Formula  Space group  System  Method  Remark  Result
Al(111)/Al0.67Sc0.33N(0001)/W(110) capacitor, listed top to bottom, with wurtzite Al0.67Sc0.33N, short-circuited  -  8 cation planes thick, ordered alloy with zigzag chains of the rarer cation, bcc W and fcc Al strained to fit the film, abrupt single-domain model  r2SCAN+rVV10  not checked against measurements; an electrode reconstructed; such voltages were far off in lab checks, mostly with the wrong sign  V_bi at D = 0 (top electron barrier minus bottom) -0.13 V
O vacancy in the vicinity of the a-Al2O3/a-ZrO2 interface  -  1.9 Å deep in the a-Al2O3 layer measured from interface 1, bonded to 3 Al  r²SCAN  one site in one model; a metastable level in HSE06; includes a wider rearrangement of the stack; not converged with the cell's size; the same calculation in HSE06 missed its lab check  ε(+1/0) − E_VBM, a-ZrO2 2.46 eV
zinc-blende gallium phosphide  -  Os_Ga, total magnetic moment 2 μB for q = -1 and 3 μB for q = -2  HISS  the spin is unsure; such values missed their lab check  E_em^vert (e⁻ capture, initial q = -1) 0.18 eV; vertical optical ionization energy, electron to the conduction band, initial charge state -2 0.52 eV; vertical transition energy for radiative hole capture, initial charge state -2 2.02 eV; vertical optical ionization energy, hole to the valence band, initial charge state -1 2.36 eV
HfAl2O5 in the amorphous state  -  reaction Al-O + H2 → Al-H + H-O of one molecule with one Al-O bond, attack on the Al of an AlO4 unit at one 1.8 Å bond chosen for a low saddle point, leaving O shared by 3 Al at 120° and 131° to that bond  r2SCAN+rVV10  not checked against measurements; a learned potential made the glass; other bonds change too; the search is unsure in glasses with a metal; includes a lasting rearrangement of the glass  pre-reaction complex (PRC) formation energy from the free gas molecule and the empty glass host 0.52 eV
the gas-phase abstraction TiF4 + GeH3 → TiF3 + GeH3F  -  -  transition-state theory with Eckart tunneling on PW6B95-D3(BJ)//ωB97X-D3(BJ)  not checked against measurements  log10 of the bimolecular rate constant in cm³/(molecule·s) at 100 °C (high-pressure limit) -17.4; log10 of the bimolecular rate constant in cm³/(molecule·s) at 200 °C (high-pressure limit) -16.4; log10 of the bimolecular rate constant in cm³/(molecule·s) at 300 °C (high-pressure limit) -15.7; log10 of the bimolecular rate constant in cm³/(molecule·s) at 400 °C (high-pressure limit) -15.2
zinc-blende ZnSe  F-43m  vacancy of Se next to interstitial H, in its lowest form at each charge  r²SCAN  not checked against measurements  lowest principal value of the defect elastic dipole, q = +1, Fermi energy at the valence-band maximum (expansion positive) -4.2 eV; middle principal elastic dipole moment at charge +1, Fermi level at VBM (sign convention: positive expands the crystal) 2.3 eV; P_max(q = +1, E_F = E_VBM), largest eigenvalue of the elastic dipole tensor (positive = expansion) 3.0 eV
amorphous oxide of In and Zn in the atomic ratio 2:1  -  In atom (bonded to 6 O; 2.80 Å from the defect) at interstitial H (charge +1; as a hydroxyl; nearest metals Zn at 2.4 Å, In at 2.6 Å, In at 2.8 Å, In at 2.8 Å and In at 3.4 Å)  HSE06 on r2SCAN geometries  such values missed their lab check, which had only other elements; a learned potential made the glass; includes a lasting rearrangement of the glass  quadrupole coupling constant C_Q of ¹¹⁵In -276 MHz
amorphous Y2Si2O7  -  one Kr atom  r2SCAN on r2SCAN+rVV10 geometries  not checked against measurements; a learned potential made the glass; in some cells a lower path may be missing, or counted from a lower form of the glass  activation energy for permeation, from the gas phase to the top of the easiest path through the glass (median of 5 cells) 4.89 eV; median migration energy E_m of 5 model cells (deepest site to the peak of the lowest-barrier path across the glass) 3.54 eV
gaseous Se(iPr)  -  name: isopropylselenium  binary-encounter-Bethe (BEB) theory on G0W0 levels//ωB97X-D3(BJ)  not checked against measurements  electron-impact total ionization cross section (TICS) at 70 eV 13.4 Å²; electron-impact total ionization cross section (TICS) at 100 eV 12.7 Å²; electron-impact total ionization cross section (TICS) at 200 eV 9.69 Å²; electron-impact total ionization cross section (TICS) at 500 eV 5.51 Å²; electron-impact total ionization cross section (TICS) at 1000 eV 3.30 Å²
diamond cubic Si  Fd-3m  B on Si's site next to Se on Si's site, charge 0, spin 1/2, about Cs symmetry, nucleus: Si with 3 Si at 2.34 to 2.35 Å and 1 Se at 2.51 Å, 4.02 Å from the atom with the most spin  HSE  probably depends on the cell's size; the isotropic part lacks core polarization  isotropic hyperfine constant a(²⁹Si) -18.1 MHz; axial spin-dipolar term b of the ²⁹Si A-tensor (A∥ = a_iso + 2b) -9.89 MHz
SiC  F-43m  Sc on Si's site at the C core of the Lomer edge dislocation, Burgers vector 1/2⟨110⟩, line along ⟨110⟩, glide plane (001), core structure: 5/7 ring, one defect per 12.3 Å of line  r²SCAN  the crystal between the cell's cores is strongly sheared  shortest bond length of Sc at the dislocation core in the -1 charge state 2.18 Å; Löwdin atomic charge of Sc at the dislocation core (defect charge state -1) 1.16 e; lowest-energy site to core center distance (q = -1) 3.0 Å; excess Voronoi volume of its most stable site in the clean dislocation core, for charge state -1 19.8 %
In-Ga-Zn oxide (amorphous, 2:1:3 metal atomic ratio)  -  Zn atom (neighbours O at 1.90, 1.92 and 1.97 Å; H at 1.76 Å; nearest metal Zn at 2.87 Å; 1.76 Å from the defect) at an O vacancy holding one H (charge +1; as H on metal; the missing O was bonded to 2 In and 2 Zn; nearest metals Zn at 1.8 Å, In at 2.0 Å, In at 2.5 Å, Zn at 2.7 Å and In at 3.5 Å)  r²SCAN  not checked against measurements; a learned potential made the glass; without the cell's charged background, about 0.2 eV higher per unit of positive charge; with the core hole its sign may differ  Zn 1s XPS binding energy shift (initial-state approximation) referenced to the mean of all Zn sites in the defect-free film 0.72 eV; initial-state contribution to the Zn 1s binding energy shift, referenced to the same atom with no defect present 0.88 eV
bilayer of BiTeBr (Br-Bi-Te from the bottom) on BiTeBr (Te-Bi-Br from the bottom) in AbC CaB stacking  -  sites labeled bottom to top, uppercase for anions and lowercase for cations  rev-vdW-DF2  not checked against measurements; sensitive to the choice of valence shells  ΔE relative to AbC AbC stacking 78.74 meV per unit cell; interlayer spacing d (between the facing atomic planes) 3.721 Å
O vacancy near the interface of nitrided SiO2 on 4H-SiC(11-20)  -  5.3 Å deep in the a-SiO2 layer measured from interface 1, bonded to 2 Si  HSE  one site in one model  net spin moment of the cell at charge 0 0.00 Bohr magnetons; minimum Si–Si distance across the vacancy (q = 0) 2.47 Å
H* on Al/Ir-terminated IrAl(110) bearing 15.6 Al* per nm²  -  supercell area of 1.02 nm²  rev-vdW-DF2  -  net Bader charge of the adsorbate -0.85 e; ΔΦ (after minus before adsorption) -0.05 eV; highest unscaled harmonic adsorbate frequency ω_max 1440 cm⁻¹
vacuum-separated HfO2 (010) slab containing 6 cation planes and constructed from the non-centrosymmetric orthorhombic structure (space group Pca2_1)  -  polar axis c, 2×1 cell, bare, doped with 1 La for Hf and 1 interstitial H per 53 Å² cell, dopants in the middle layers  r2SCAN+rVV10  not checked against measurements; its sign can depend on which middle layer the dopants took  Δ(ΔE_vac) on doping (higher minus lower vacuum-level face of the undoped film) -0.71 eV